First-principles data

When an additional B atom in a-TaN (mean over cells, without zero-point energy) is calculated with RPBE on rescaled r2SCAN geometries (remark: not checked against measurements; the glass itself settled at a site, which makes this unsure; a most stable site has a host atom moved to another place, and a lower one may have been missed; for H in metallic glasses such barriers are mostly above the measured ones; a learned potential made the glass), the E_a,diff is 3.06 eV. When Bi solute in MoN [Pnma] (rich limits set by the pure elements or spontaneous vacancies, ignoring other compounds) is calculated with PBEsol on r2SCAN geometries (remark: the same calculation in r2SCAN missed its lab check; the perfect host can distort, which makes this less sure; this route is in doubt), the equilibrium activation energy Q for diffusion via Mo vacancies in the Mo-rich limit, measured from its lowest-energy site is 3.26 eV and the equilibrium activation energy for diffusion by the Mo vacancy mechanism, relative to its most stable site (N-rich limit) is 2.19 eV. We ran r2SCAN on Au at an interstitial site (Au_i) in zircon-type ZrSiO4 (remark: the spin is unsure; a lower state may be missing; the guest may have taken a host atom's site) and found that its unpaired-spin count for q = -1 is 0.0. We ran CCSD(T)//ωB97X-D3(BJ) on the protolytic cleavage of a ligand from IrCl3 by HN(CH3)2 yielding Ir(N(CH3)2)Cl2 and HCl in the gas phase (remark: the same calculation in ωB97M-V missed its lab check on transition metals' reaction enthalpies; strong spin-orbit coupling is left out) and found that its enthalpy change from reactants to products at 298 K is -95.0 kJ/mol. When a surface Cl atom (bonded to Al of the adsorbate; 0.5 Å below the adsorbate-free surface's top heavy atom) beside reacted AlMe3 (split into C2H6AlCl (with Cl from the slab, on Cl) and CH3 (on Si)) on Si0.5Ge0.5(100)-(2×1):Cl with one Cl per dimer atom (coverage 0.82 per nm²) is calculated with PBEsol ΔSCF on r2SCAN+rVV10 geometries (remark: its lab check passed, but had no case like this; one random arrangement of the alloy; other products may be lower), the Cl 2p3/2 binding energy (referenced to the vacuum level of the adsorbate-free surface, calibrated to one measured line) is 203.91 eV. We ran LAK with a full core hole on r2SCAN geometries on an O atom (neighbours Ga at 1.93 Å (which has 4 O), Ga at 1.96 Å (4 O), Ga at 1.97 Å (4 O), Ga at 2.13 Å (5 O); 2.21 Å from the defect) at an O vacancy (charge +2; the missing O was bonded to 2 Ga and 1 Zn; nearest metals Ga at 1.8 Å, Zn at 2.0 Å, Ga at 2.1 Å, Ga at 3.3 Å and Ga at 3.7 Å) in a-InGaZnO4 (low density, 5.53 g/cc) (1 eV broadening, energy scale calibrated to ZnO's measured peak) (remark: not checked against measurements; a learned potential made the glass) and found that its X-ray absorption cross section at the single peak of the oxygen K edge is 1.40 Mb. We ran r2SCAN on an O atom (bonded to 1 Ga and 3 Zn at 1.96 to 2.03 Å) in amorphous In-Ga-Zn oxide (In:Ga:Zn = 2:1:3) (defect-free, quenched sample 3) (remark: such values missed their lab check; a learned potential made the glass) and found that its nuclear quadrupole coupling constant C_Q of ¹⁷O is 1.39 MHz and its electric field gradient asymmetry parameter is 0.58. We ran HISS on a-Al2O3/a-SiO2 interface with a nearby oxygen vacancy (6.1 Å into the amorphous SiO2 from interface 1, total charge 0, reaction: among the atoms of Si-Si + HF, a step that breaks F-H and forms Si-H and Si-F) (remark: one path at one site in one model; a more direct path may be much lower; may include a change elsewhere in the stack; the reactants have a lower arrangement; not checked against measurements) and found that its forward reaction barrier is 0.05 eV. We ran r2SCAN on InAlP2 (P-4m2) with Ge on 12.5% of the In sites (1.4×10²¹ cm⁻³) (ordered alloy, periodic array of neutral dopants, at the undoped r2SCAN lattice, no spin-orbit coupling) (remark: not checked against measurements) and found that its calculated mean position of the majority-spin Ge s level in the band gap with respect to the valence band top is 1.66 eV, its calculated bottom of the majority-spin germanium s level in the gap above the valence band edge is 1.35 eV, its calculated maximum energy of the majority-spin Ge s-derived gap states above the VBM is 1.82 eV, its electron filling of the spin-majority Ge s-derived gap level is 87 % and its share on Ge of the majority-spin Ge s level in the gap is 28 %. When a rearranged form of α-cristobalite SiO2(101) with NH2, after adsorbing 1.2 HCl per nm² (1.63 nm² cell) is calculated with r2SCAN+rVV10 (remark: the surface is metastable, as it has a lower form), the E_vac(modified) − E_vac(unmodified), each relative to the potential deep in the slab is 1.09 eV. When a defect pair of Si on the Zr site and Si on the Zr site (SiZr–SiZr) in baddeleyite (ZrO2) (charge -1, spin 1/2, about C1 symmetry, nucleus: Si with 4 O at 1.64 to 1.67 Å, part of the defect, 5.87 Å from the atom with the most spin) is calculated with PBEsol on HSE06 geometries (remark: this charge is never the stable one), the net unpaired spin inside the atomic Voronoi polyhedron is 0.000 electrons. We ran r2SCAN+rVV10 on BCl3 adsorbed on AlN(0001), with three F for every four top Al atoms (coverage 1.00 per nm², intact) (remark: the slab has an unscreened polarization field; a bond of the surface opens) and found that its surface deformation energy is 1.46 eV, its adsorbate strain energy (distortion/interaction analysis) is 1.62 eV, its ΔE_int of the deformed adsorbate and slab is -5.20 eV, its nonlocal dispersion contribution to the adsorption energy is -0.37 eV, its change in zero-point energy upon adsorption is 0.04 eV and its highest adsorbate harmonic frequency is 925 cm^-1. We ran transition-state theory with Eckart tunneling on r2SCAN-D4//ωB97X-D3(BJ) on the gas-phase protolysis NbF2I3 + HI → NbFI4 + HF (remark: the same calculation in ωB97M-V missed its lab check on rates) and found that its common logarithm of the high-pressure limiting rate coefficient in cm³ molecule⁻¹ s⁻¹ at 100 °C is -20.9, its common logarithm of the high-pressure limiting rate coefficient in cm³ molecule⁻¹ s⁻¹ at 200 °C is -19.4, its common logarithm of the high-pressure limiting rate coefficient in cm³ molecule⁻¹ s⁻¹ at 300 °C is -18.3 and its common logarithm of the high-pressure limiting rate coefficient in cm³ molecule⁻¹ s⁻¹ at 400 °C is -17.6. We ran HSE06-D3(BJ)//r2SCAN+rVV10 on the reaction Si(SiH3)4(g) + H* → Si(SiH3)3* + SiH4(g) (exchange with a surface group; the two bonds swap partners) at a surface Si atom on H/Si(001)-(2×1) surface (2.36 nm² cell) (remark: its k-points omit Γ, so the gap may be too wide) and found that its calculated HOMO–LUMO gap of the thin slab before reaction (including surface states) is 2.40 eV, its top of the slab's occupied states referenced to vacuum before the step is -5.62 eV, its E_LUMO of the slab vs. vacuum (before the step) is -3.22 eV, its calculated transition-state bandgap of the thin slab with surface states included is 1.97 eV, its calculated electronic gap of the thin slab model with its surface states following the reaction and release of any volatile product is 2.40 eV and its highest occupied orbital energy E_HOMO of the reacted slab (vacuum level at zero, any gaseous product desorbed) is -5.63 eV. We ran optB88-vdW on rev-vdW-DF2 geometries on an ordered monolayer of the phosphonic acid C7H9O3P (R-PO(OH)2 → RPO3H* + ½ H2, R = benzyl) on clean NiAl(110) surface (4.33 molecules per nm², 2 per cell) (remark: not checked against measurements; noisy by about 0.05 eV) and found that its surface work function prior to functionalisation is 4.87 eV. We ran r2SCAN on an O atom (bonded to 3 In and 1 Zn; 2.76 Å from the defect) at an O vacancy holding one H (charge -1; as H on metal; the missing O was bonded to 4 In; nearest metals In at 1.7 Å, In at 2.4 Å, In at 2.5 Å, In at 2.5 Å and Zn at 2.8 Å) in amorphous In-Zn oxide (In:Zn = 2:1) (remark: such values missed their lab check; a learned potential made the glass; it may ionize in a larger cell; metals trap two of the electrons, and in HSE06 such forms are almost never as stable as charge +1; includes a lasting rearrangement of the glass) and found that its nuclear quadrupole coupling constant C_Q of ¹⁷O is -1.86 MHz and its electric field gradient asymmetry parameter is 0.86. When the reaction SiH2SiH2* → 2 SiH2* on Si-terminated Mo3Si(110) precovered with 5.9 O per nm² (1.35 nm² cell) is calculated with RPBE//rev-vdW-DF2 (remark: an adsorbate has partly split; the saddle has no imaginary mode on a rigid slab; the layer rearranges into a higher form than its reference, and a lower one may exist), the activation energy from the adsorbed reactant is 0.37 eV. When Co(iPr-dad)2 adsorbed on Co/Si-terminated CoSi(100) precovered with 2.6 CH3 per nm² (1.56 nm² cell, iPr-dad: 1,4-diisopropyl-1,4-diazabutadiene) is calculated with optB88-vdW//rev-vdW-DF2 (remark: the same calculation in rev-vdW-DF2 missed its lab check on clean surfaces; the program warned about an electronic state), the binding energy to the surface (negative if bound) is -2.02 eV and the ΔE_ads relative to the clean surface (positive = weaker adsorption) is 0.27 eV. We ran transition-state theory on r2SCAN+rVV10 on the etch step (*Ge)3GeF + H2O(g) → (*Ge)3Ge(OH) + HF(g) (H2O replacing F) on Ge(111), with one F on each top Ge atom (1.25 nm² cell) (remark: this method missed its lab check on barriers) and found that its log10 of the rate per vacant site in s⁻¹ for barrier crossing from the gas phase, 1 Torr and 25 °C is 0.0, its log10 of the rate per vacant site in s⁻¹ for barrier crossing from the gas phase, 1 Torr and 250 °C is 0.8, its log10 of the rate per vacant site in s⁻¹ for barrier crossing from the gas phase, 1 Torr and 600 °C is 1.3, its log10 of the kinetic constant in s⁻¹ for the adsorbed molecule passing over the barrier at 25 °C is 1.5, its log10 of the kinetic constant in s⁻¹ for the adsorbed molecule passing over the barrier at 250 °C is 5.9 and its log10 of the kinetic constant in s⁻¹ for the adsorbed molecule passing over the barrier at 600 °C is 8.2. When Ti interstitial in a-HfSiO4 (charge +2, Fermi level at mid-gap, mean over cells' lowest sites) is calculated with HSE06 on r2SCAN geometries (remark: not checked against measurements; a learned potential made the glass), the dissolution energy with respect to a free Ti atom is -6.42 eV. When a defect pair of F on the O site and Sc on the Hf site (FO–ScHf) in HfZrO4 [Pc] (an ordered alloy, in its lowest form at each charge) is calculated with HSE06 (remark: it may have changed its form; not checked against measurements), the E_form(ε_biax = -2%) − E_form(ε_biax = 0), (001) plane, q = -2, E_F = E_V is -97 meV. We ran HSE06 ΔSCF on r2SCAN geometries on an In atom (with a share of the trapped electrons; neighbours O at 2.12, 2.17 and 2.19 Å; nearest metal In at 3.19 Å; 2.94 Å from the defect) at interstitial H (charge -1; as a hydroxyl; nearest metals In at 2.6 Å, In at 2.7 Å, In at 2.7 Å, In at 2.9 Å and In at 3.5 Å) in amorphous In2O3 (remark: not checked against measurements; a learned potential made the glass; it may ionize in a larger cell; metals trap two of the electrons, and in HSE06 such forms are almost never as stable as charge +1; includes a lasting rearrangement of the glass; without the cell's charged background, about 0.2 eV higher per unit of positive charge) and found that its In 3d XPS binding energy shift vs. the mean over In atoms in the defect-free film is -0.70 eV. We ran HSE06 on r2SCAN geometries on an extra Pb atom in hydrogenated amorphous silicon nitride (SiN:H) with 20% H (charge +2, Fermi level at mid-gap, mean over cells' lowest sites) (remark: not checked against measurements; the glass is a bond-switching model; the guest binds to a flaw of the glass in some cells) and found that its dissolution energy with respect to a free Pb atom is -0.47 eV. When an O atom (bonded to 2 Zn at 2.06 to 2.20 Å, 1 In at 2.14 Å and 1 Hf at 2.16 Å; 3.1 Å from the defect's centre; 1.0 Å into the amorphous InGaZn4O7 from the interface) at an O vacancy (charge +2; 0.6 Å into the amorphous InGaZn4O7 from the interface) in a stack of amorphous HfO2 on amorphous InGaZn4O7 is calculated with PBEsol ΔSCF on HSE06 geometries (remark: atoms' shifts narrowly missed their lab check; one small model of the interface; includes a wider rearrangement of the stack), the ΔBE (O 1s, same atom, with defect minus without) is 0.52 eV, the O 1s ΔBE, initial-state part (with defect minus without, same atom) is 0.53 eV and the final-state (screening) contribution to the O 1s binding energy shift relative to the same atom in the defect-free structure is -0.01 eV. When the cleavage of the Ge-H bond of GeH(SiH3)2-H (a cluster model of SiGe) by HF2⁻ with NH4⁺ in aqueous solution (3 further explicit waters, etchant at 1 mol/L, its parts already together, direct path with no adduct) is calculated with ωB97M-V/C-PCM//B3LYP-D4 (remark: this method missed its lab check; ωB97M-V's barriers for Ge and SiGe are far above those from measured etch rates), the effective activation Gibbs energy at 25 °C (maximum rise above the lowest preceding minimum, reactants included) is 139.8 kJ/mol and the log10 of the Eyring rate constant per bond (s⁻¹) at 25 °C and 1 M preassociated etchant is -11.7. We ran rev-vdW-DF2 on the band of the bend of SiH bonded to four Mo (2 modes per cell) at the reacting site after the step SiH2* → SiH* + H* (earlier: SiH4 dissociates at its bond to H, then the fragment gives H to the face) on adsorbate-free Mo(110) (1.1 nm² cell) (remark: not checked against measurements; the product may have lower forms) and found that its IR intensity per cell from the dynamic dipole normal to the surface is 0.0 km/mol. We ran ωB97M-V/SMD//B3LYP-D4 on the aqueous cleavage of the Si-Si bond of Si(OH)-Si at a corner of a ten-atom silicon cage capped with H, as on a (111) face (a cluster model of silicon), by HF2⁻ with NH4⁺ (3 further explicit waters, etchant at 1 mol/L, its parts already together, associative path) (remark: this method missed its lab check) and found that its contribution of the gas-phase electronic energy to Δ‡G at T = 25 °C is 22.2 kJ/mol, its continuum solvation contribution to ΔG‡ at 25 °C is 5.2 kJ/mol, its zero-point correction to the Gibbs free energy barrier at 25 °C is -6.3 kJ/mol, its thermal enthalpy term ΔH‡_therm of the Gibbs energy of activation at 25 °C is -0.4 kJ/mol and its activation entropy term −TΔS‡ at 25 °C is 54.8 kJ/mol. When bond cleavage in adsorbed CH3C(CH2)CH3 yielding CH3C(CH)CH3* + H* on the Mo/Si termination of tetragonal MoSi2(110) is calculated with r2SCAN+rVV10//rev-vdW-DF2 (remark: not checked against measurements), the energy of reaction with all species adsorbed separately is 0.28 eV. When the reaction B-N + CH3OH → B-OCH3 + H-N of one molecule with one B-N bond in non-crystalline SiBCN with 8 atom % H (represented by Si28B24N54C8H10) (at one 1.46 Å bond picked for a low transition state, with the attacked B bonded to 2 N and 1 C, and the leaving N to 1 B and 2 Si at angles of 109° and 114° to the bond) is calculated with transition-state theory on r2SCAN+rVV10 (remark: not checked against measurements; the glass is a bond-switching model; the attacked bond doesn't fully break; no tunnelling or back reaction), the log10 of the frequency factor in s⁻¹ at 25 °C, zero-point term included is 14.5, the log10 of the frequency factor in s⁻¹ at 400 °C, zero-point term included is 13.5 and the log10 of the frequency factor in s⁻¹ at 900 °C, zero-point term included is 13.2. When cleavage fracture along a (100) sheet of O_i defects in Cu [Fm-3m] (3.92 O per nm² or 1 per 4 primitive cells of the plane, neutral cell, cut between atomic planes 1.79 Å apart) is calculated with RPBE on rescaled r2SCAN geometries (remark: not checked against measurements), the W_sep(with O) − W_sep(pure) per O atom for rigid cleavage is -1.48 eV, the critical stress σ_c for rigid cleavage, estimated at the r²SCAN peak-stress opening is 13.0 GPa and the relative change in maximum cleavage stress with respect to the pristine crystal, estimated at the separation where the r²SCAN traction peaks is -28.7 %. We ran r2SCAN on vacancy-compensated Y-doped Pca2₁ Hf0.5Zr0.5O2, Y on 12.5% of cation sites and vacancies on 3.12% of O sites (clamped to the polar phase's (111) plane at +2% biaxial strain, in its own lowest orientation, one quasi-random Hf14Zr14Y4O62 cell) (remark: not checked against measurements; the polar phase is strongly distorted; the best-oriented polar phase is strongly distorted) and found that its relative energy (polar Pca2_1 film = 0) is 0.0 meV per formula unit. We ran r2SCAN on InAs (F-43m) with Hg on 3.12% of the In sites (5.6×10²⁰ cm⁻³) (periodic array of neutral dopants, at the undoped r2SCAN+rVV10 lattice, site symmetry -43m) (remark: not checked against measurements) and found that its mean nearest-neighbour distance of mercury is 2.630 Å, its Hg off-centering distance is 0.00 Å and its avg. NN bond length of the replaced host atom (undoped) is 2.634 Å.